Computed values

rev-vdW-DF2 run on single Ru-for-Cu substitution in the uppermost atomic plane of Cu(111) finished: height of the ruthenium atom over the uppermost atoms of the pristine surface = -0.01 Å, shift of Ru from its lattice site = 0.01 Å, shortest Ru–Cu distance = 2.54 Å, q_Bader(Ru) = -0.20 e, largest atomic displacement in the host lattice = 0.03 Å
rev-vdW-DF2 run on Co/Si-terminated CoSi2(110) with one Si atom in the outermost plane replaced by Ru (remark: metastable, as a structure with a displaced host atom lies lower) finished: height of the ruthenium atom over the uppermost atoms of the pristine surface = 0.08 Å, shift of Ru from its lattice site = 0.14 Å, shortest Ru–Co distance = 2.38 Å, shortest Ru–Si distance = 2.43 Å, q_Bader(Ru) = -0.22 e, largest atomic displacement in the host lattice = 0.33 Å
rev-vdW-DF2 run on Ru_Ti defect at a depth of 4.6 Å in Si/Ti-terminated C54-TiSi2(131), lattice constants ordered a < b < c finished: height of the ruthenium atom over the uppermost atoms of the pristine surface = -4.61 Å, shift of Ru from its lattice site = 0.02 Å, shortest Ru–Si distance = 2.53 Å, q_Bader(Ru) = -0.67 e, largest atomic displacement in the host lattice = 0.12 Å